Computed values

- Si dangling bond (backed by two O and one Si) with B in place of the Si near the interface of SiO2 on Si(111), 1.4 Å deep in a-SiO$_{2}$, measured from interface 1: hybrid DFT (HSE06) (remark: one site in one model) net spin moment, q = 0 0.00 μ_B, closest-neighbor bond length of the B atom, to O, charge state 0 1.364 Å, IAO charge on the boron atom (q = 0) 0.40 e
- C dangling bond (backed by three Si, a C adatom over a second-layer C) with P in place of the C near the interface of SiO2 on the polar faces of 4H-SiC, 0.4 Å deep in amorphous SiO$_{2}$ measured from interface 1, SiO$_{2}$ on the (0001) Si face of 4H-SiC: hybrid DFT (HSE06) (remark: one site in one model) net spin moment, q = +1 1 μ_B, closest-neighbor bond length of the P atom, to Si, charge state +1 2.346 Å, IAO charge on the phosphorus atom (q = +1) 0.00 e, largest Hirshfeld atomic magnetic moment, on P, in charge state +1 0.48 μ_B
- interstitial H near the interface of SiO2 on Si0.5Ge0.5(001) strained to Si, 1.1 Å into the amorphous SiO2 from interface 2, bonded to 1 O at charge +1, bonded to 1 Si at charge -1: hybrid DFT (HSE06) (remark: one site in one model) net spin moment, q = +1 0.00 μ_B, closest-neighbor bond length of the H atom, to O, charge state +1 0.998 Å, IAO charge on the hydrogen atom (q = +1) 0.41 e
- O vacancy with 2 neighboring O replaced by 2 N, near the a-SiO$_{2}$/a-InGaZnO$_{4}$ interface, 6.4 Å deep in a-InGaZnO$_{4}$, measured from interface 1: hybrid DFT (HSE06) (remark: one site in one model) net spin moment, q = 0 0.00 μ_B
- a Si dangling bond (backed by two Si and one Ge) with added OH near the interface of HfO2/SiO2 on Si0.5Ge0.5(001) strained to Si, 0.6 Å into the Si0.5Ge0.5 from interface 1, the upper (001) face of Si0.5Ge0.5 against SiO2: hybrid DFT (HSE06) (remark: one site in one model; its depth differs with its charge) net spin moment, q = 0 0.00 μ_B
- one O2 molecule on free-standing pristine monolayer InSe, at the transition state for passing through: rev-vdW-DF2 on r2SCAN+rVV10 geometries (remark: the gas bonds to the opening on its way, and may stay there; the molecule can also react with the sheet) net spin magnetisation 2 μ_B
- O vacancy near the amorphous SiO$_{2}$/β-Ga$_{2}$O$_{3}$($\bar{2}$01) interface, 3.7 Å into β-Ga$_{2}$O$_{3}$ from interface 1, site bonded to 3 Ga: hybrid DFT (HSE06) (remark: one site in one model) net spin moment, q = 0 0.00 μ_B, smallest Ga-Ga interatomic distance across the vacant site (charge state 0) 2.58 Å
- nitrogen substituting for oxygen near the interface of amorphous Al$_{2}$O$_{3}$ on amorphous InGaZn$_{4}$O$_{7}$, site in the amorphous Al$_{2}$O$_{3}$ film, 2.3 Å off interface 1, CN = 4 (Al): hybrid DFT (HSE06) (remark: one site in one model) net spin moment, q = +3 0.00 μ_B, closest-neighbor bond length of the N atom, to O, charge state +3 1.416 Å, IAO charge on the nitrogen atom (q = +3) -0.20 e
- As_Ga defect in a free-standing GaSe monolayer: hybrid DFT (HSE06) (remark: such sites, shapes and spins missed their lab check) overall spin moment when the charge is -2 0.0 μ_B, separation between the As atom and its closest neighbour, Ga, for q = -2 2.40 Å, net atomic charge of As from Bader analysis, charge state -2 -0.24 e
- vacancy on the Si site near the interface of HfO$_{2}$/SiO$_{2}$ on Si$_{0.75}$Ge$_{0.25}$(001) pseudomorphic to Si, 3.1 Å into the Si$_{0.75}$Ge$_{0.25}$ from interface 4, the lower (001) face of Si$_{0.75}$Ge$_{0.25}$ against SiO$_{2}$, site bonded to 2 Ge + 2 Si: hybrid DFT (HSE06) (remark: one site in one model) net spin moment, q = 0 0.00 μ_B, smallest Si-Si interatomic distance across the vacant site (charge state 0) 2.92 Å
- In on the As site near the interface of HfO$_{2}$ on In-terminated InAs(001), 1.1 Å into the InAs from interface 2, the lower cation-terminated (001) face of InAs against HfO2, at a site bonded to 4 In: hybrid DFT (HSE06) (remark: one site in one model) net spin moment, q = -2 0.00 μ_B, shortest bond length of the In atom, to In, charge state -2 2.695 Å, IAO charge on the indium atom (q = -2) -0.42 e
- vacancy on the Ga site near the interface of Al$_{2}$O$_{3}$ and In$_{0.5}$Ga$_{0.5}$As (110), 9.1 Å into In$_{0.5}$Ga$_{0.5}$As from interface 2, lower (110) face of In$_{0.5}$Ga$_{0.5}$As against Al$_{2}$O$_{3}$, site bonded to 4 As: hybrid DFT (HSE06) (remark: one site in one model) net spin moment, q = -3 0.00 μ_B, smallest As-As interatomic distance across the vacant site (charge state -3) 3.51 Å
- Ni on P's site in free-standing monolayer phosphorene: hybrid DFT (HSE06) (remark: such sites, shapes and spins missed their lab check) overall spin moment when the charge is +1 0.0 μ_B, separation between the Ni atom and its closest neighbour, P, for q = +1 2.11 Å, net atomic charge of Ni from Bader analysis, charge state +1 0.15 e, overall spin moment when the charge is 0 1 μ_B, separation between the Ni atom and its closest neighbour, P, for q = 0 2.20 Å, net atomic charge of Ni from Bader analysis, charge state 0 0.33 e
- one C atom on suspended monolayer hexagonal BN with a tetravacancy of one B and its three bonded neighbours, at the saddle point for passage through the sheet: RPBE-D3(0) on r2SCAN+rVV10 geometries (remark: bonds of the sheet break open; the top is no saddle, but the path's highest minimum) net spin magnetisation 2 μ_B
- V_O defect in the interface region of a-La$_{2}$O$_{3}$ on a-SiO$_{2}$, at a depth of 0.5 Å in amorphous La$_{2}$O$_{3}$ from interface 1, with 2 La and 1 Si nearest neighbors: hybrid DFT (HSE06) (remark: one site in one model) net spin moment, q = +2 0.00 μ_B, smallest La-La interatomic distance across the vacant site (charge state +2) 3.98 Å
- extra N atom at an interstitial site near the SiO$_{2}$/Si$_{3}$N$_{4}$ interface, 1.3 Å deep in a-Si$_{3}$N$_{4}$ from interface 1, coordination 1 N + 1 Si (q = +1), 1 N + 2 Si (q = -1): hybrid DFT (HSE06) (remark: one site in one model) net spin moment, q = +1 0.00 μ_B, shortest bond length of the N atom, to N, charge state +1 1.230 Å, IAO charge on the nitrogen atom (q = +1) -0.28 e
- one Si atom on unsupported pristine single-layer graphene, at the saddle point for passage through the sheet: r2SCAN+rVV10 (remark: bonds of the sheet break open) net spin magnetisation 0.00 μ_B, max. antiparallel local moment (PAW sphere, absolute value) 0.18 μ_B, magnitude of the largest atomic moment in its PAW sphere 0.36 μ_B
- regular Ge-Si bond near the SiO$_{2}$/Ge(001) interface, interface 2, depth 0.2 Å into a-SiO$_{2}$, CN(Ge) = 2, CN(O) = 1, CN(Si) = 1: hybrid DFT (HSE06) (remark: one site in one model) net spin moment, q = 0 0.00 μ_B, shortest distance across the site, Ge-Si (charge state 0) 2.38 Å
- O-deficient site (V_O) with added N close to the a-Al$_{2}$O$_{3}$/a-InGaZnO$_{4}$ interface, 1.6 Å deep in a-InGaZnO$_{4}$, measured from interface 2: hybrid DFT (HSE06) (remark: one site in one model) net spin moment, q = +3 0.00 μ_B, closest-neighbor bond length of the N atom, to O, charge state +3 1.399 Å
- an In dangling bond (backed by two P and one O) with Si in place of the In near the interface of Al2O3 on In-terminated InP(001), 0.4 Å into the InP from interface 1, the upper cation-terminated (001) face of InP against Al2O3: hybrid DFT (HSE06) (remark: one site in one model) net spin moment, q = -1 1 μ_B, closest-neighbor bond length of the Si atom, to P, charge state -1 2.351 Å, IAO charge on the silicon atom (q = -1) 0.09 e, largest Hirshfeld atomic magnetic moment, on Si, in charge state -1 0.52 μ_B
- O interstitial near the amorphous Al$_{2}$O$_{3}$/amorphous InGa$_{3}$Zn$_{2}$O$_{8}$ interface, a-InGa$_{3}$Zn$_{2}$O$_{8}$, 0.8 Å from interface 1, bonding 1 O + 1 Zn (charge +1) / 1 Al + 1 Ga + 1 Zn (charge -2): hybrid DFT (HSE06) (remark: one site in one model; the defect moves or rebonds away from this site; its depth differs with its charge) net spin moment, q = -2 0.00 μ_B, closest-neighbor bond length of the O atom, to Ga, charge state -2 1.868 Å, IAO charge on the oxygen atom (q = -2) -0.98 e
- vacancy on the Ga site near the interface of HfO$_{2}$ and GaAs (110), 3.3 Å into GaAs from interface 2, lower (110) face of GaAs against HfO$_{2}$, site bonded to 4 As: hybrid DFT (HSE06) (remark: one site in one model) net spin moment, q = 0 1 μ_B, smallest As-As interatomic distance across the vacant site (charge state 0) 2.62 Å, largest Hirshfeld atomic magnetic moment, on As, in charge state 0 0.45 μ_B
- Ga dangling bond (backed by two As and one O) with added F near the interface of Al2O3 on Ga-terminated GaAs(001), 0.7 Å beneath interface 1 in GaAs, upper cation-terminated (001) GaAs–Al$_{2}$O$_{3}$ interface: hybrid DFT (HSE06) (remark: one site in one model; the passivant also bonds to other atoms) net spin moment, q = 0 0.00 μ_B, closest-neighbor bond length of the F atom, to Al, charge state 0 1.900 Å, IAO charge on the fluorine atom (q = 0) -0.49 e
- F interstitial near the amorphous HfO$_{2}$/amorphous InGa$_{3}$Zn$_{2}$O$_{8}$ interface, depth of 5.4 Å in amorphous InGa$_{3}$Zn$_{2}$O$_{8}$ from interface 1, 1 Ga neighbor(s) in charge state +1, 2 Zn neighbor(s) in charge state -1: hybrid DFT (HSE06) (remark: one site in one model) net spin moment, q = -1 0.00 μ_B, closest-neighbor bond length of the F atom, to Zn, charge state -1 1.985 Å, IAO charge on the fluorine atom (q = -1) -0.71 e